Calculated properties

Q: What does the study of a defect (r2SCAN+rVV10, against HSE06's band edges) give for C on N's site in WSi2N4 (space group R3m)?
A: The defect formation enthalpy at mid-gap E<sub>F</sub> under the growth conditions most favourable to the defect is 1.17 eV.

Task: estimate the the study of a defect (r2SCAN, against HSE06's band edges, with one trapped carrier's self-interaction removed) result for the point defect V<sub>Li</sub> in LiMgCdGaO<sub>4</sub> (space group Pc).
Answer: defect formation enthalpy at mid-gap E<sub>F</sub> under the growth conditions most favourable to the defect 2.15 eV

Q: What does the study of a defect (r2SCAN, against HSE06's band edges) give for interstitial H in BAs (space group P42/mnm)?
A: The defect formation enthalpy at mid-gap E<sub>F</sub> under the growth conditions most favourable to the defect is 2.17 eV.

Task: estimate the the study of a defect (r2SCAN+rVV10, against HSE06's band edges, with one trapped carrier's self-interaction removed) result for the point defect Si<sub>P</sub> in PbSnP<sub>4</sub>N<sub>8</sub> (space group Pc).
Answer: defect formation enthalpy at mid-gap E<sub>F</sub> under the growth conditions most favourable to the defect 0.71 eV

Task: estimate the the study of a defect (r2SCAN, against HSE06's band edges) result for the point defect Au<sub>i</sub> in La<sub>2</sub>MgGeO<sub>6</sub> (space group R-3).
Answer: defect formation enthalpy at mid-gap E<sub>F</sub> under the growth conditions most favourable to the defect 7.83 eV and interstitial incorporation energy of gold from its elemental phase, with the Fermi level at the centre of the band gap 7.83 eV

Q: What does the study of a defect (r2SCAN+rVV10, against HSE06's band edges) give for the point defect H<sub>i</sub> in GeSb<sub>2</sub>Br<sub>2</sub> (space group P-3m1)?
A: The defect formation enthalpy at mid-gap E<sub>F</sub> under the growth conditions most favourable to the defect is 0.61 eV.

Task: estimate the the study of a defect (r2SCAN, against HSE06's band edges) result for the point defect V<sub>F</sub> in ErOF (space group Pnma).
Answer: defect formation enthalpy at mid-gap E<sub>F</sub> under the growth conditions most favourable to the defect -0.81 eV

Task: estimate the the study of a defect (r2SCAN, against HSE06's band edges) result for the point defect B<sub>C</sub> in AlSi<sub>2</sub>C<sub>2</sub>N (space group P3m1).
Answer: defect formation enthalpy at mid-gap E<sub>F</sub> under the growth conditions most favourable to the defect 1.75 eV

Task: estimate the the study of a defect (r2SCAN, against HSE06's band edges) result for interstitial H in AgSi2P3 (space group Cc).
Answer: defect formation enthalpy at mid-gap E<sub>F</sub> under the growth conditions most favourable to the defect 1.26 eV

Q: What does the study of a defect (r2SCAN, against HSE06's band edges) give for interstitial H in MgCdTe2 (space group R3m)?
A: The defect formation enthalpy at mid-gap E<sub>F</sub> under the growth conditions most favourable to the defect is 2.07 eV.

Task: estimate the the study of a defect (r2SCAN, against HSE06's band edges, with one trapped carrier's self-interaction removed) result for the point defect Au<sub>i</sub> in ordered Mg<sub>0.5</sub>Zn<sub>0.5</sub>O (space group P3m1).
Answer: defect formation enthalpy at mid-gap E<sub>F</sub> under the growth conditions most favourable to the defect 3.69 eV and interstitial incorporation energy of gold from its elemental phase, with the Fermi level at the centre of the band gap 3.69 eV

Task: estimate the the study of a defect (r2SCAN, against HSE06's band edges) result for the point defect Li<sub>Cd</sub> in LiMgCd<sub>3</sub>InO<sub>6</sub> (space group C2).
Answer: defect formation enthalpy at mid-gap E<sub>F</sub> under the growth conditions most favourable to the defect 0.67 eV